* NaLiTaNbO6 [#146]: LDA (remark: doubtful: it includes the strain energy of another functional's geometry) alloy formation enthalpy from the R3 parent compounds NaLiNb2O6 and NaLiTa2O6 1.546 meV atom⁻¹